First-principles data

crystal & space group & theory & remark & lattice thermal conductivity along the c axis at 300 K [W/(m K)] & lab value \\
\hline
tetragonal PbTiO$_3$ & P4mm & r²SCAN & doubtful: two programs disagree under PBEsol & 4.017 & thermal conductivity 2 W/(m K) (single crystal) \\
InGa$_2$PSb$_2$ & I-4m2 & PBEsol & doubtful & 6.174 & - \\
ordered Cd$_{0.25}$Hg$_{0.5}$Zn$_{0.25}$S & P3m1 & PBEsol & doubtful & 1.218 & - \\
GaB$_2$As$_3$ & P3m1 & PBEsol & doubtful & 31.47 & - \\
ZrOTe & P4/nmm & PBEsol & doubtful & 1.316 & - \\
K2NiF4-type Ba$_2$ZrO$_4$ & - & r²SCAN & doubtful & 3.126 & - \\
CdGaAsS & R3m & r²SCAN & doubtful & 12.03 & - \\
In$_3$Ga$_3$Sb$_4$As$_2$ & P3m1 & PBEsol & doubtful & 5.314 & - \\